Computed values

formula; symmetry; system; functional; remark; result
rhombohedral CaY3Al8; R3m; nickel at the aluminum position (NiAl) (site 3 of 4), 1 in 32; DFT-LDA; doubtful: it includes the strain energy of another functional's geometry; energy of substitution 0.2 eV
monoclinic Hf5Ti2C7; C2/m; neutral missing carbon atom (VC) (site 4 of 4), 42-atom cell; r2SCAN meta-GGA; -; "mean outward relaxation of the nearest neighbours around the defect 0.132 Å; largest displacement magnitude among host-lattice atoms 0.172 Å"
inverse Heusler Fe2CoGe; -; copper at the cobalt position (CuCo), 12.5% Cu; PBEsol+DMFT; -; "maximum PM-phase persistent d-shell moment 2.456 μ_B; maximum equal-time d-shell moment 2.680 μ_B"
cubic TaIr7; Fm-3m; neutral tantalum-on-iridium antisite (TaIr) (next to 12 Ir), 32-atom cell; r2SCAN meta-GGA; -; "mean outward relaxation of the nearest neighbours around the defect 0.011 Å; largest displacement magnitude among host-lattice atoms 0.011 Å"
perovskite InCrO3(001); -; 7.7 Å film; r2SCAN+rVV10; not the ground state; total magnetic moment per atom 0.6 Bohr magnetons per atom
tetragonal AgIn2SbSe2; I-4m2; -; r2SCAN meta-GGA; -; "reflectance R at λ = 589 nm 27.54 %; index of refraction at 589 nm 3.075; optical extinction coefficient at a wavelength of 589 nm 0.606; index of refraction at 193 nm 1.359; optical extinction coefficient at a wavelength of 193 nm 1.801"
hexagonal VFeSb(11-20); P63/mmc; 4.3 Å film; r2SCAN meta-GGA; doubtful; γ_surf 0.3 J/m^2
rhombohedral InGaP2; R-3m; mercury at the indium position (HgIn), 1 in 8; DFT-LDA; doubtful: the moment doesn't fit the electron count, so bands are partly filled on this k-mesh; "net spin magnetisation per cell 0.553 μ_B; maximum local spin moment 0.043 μ_B"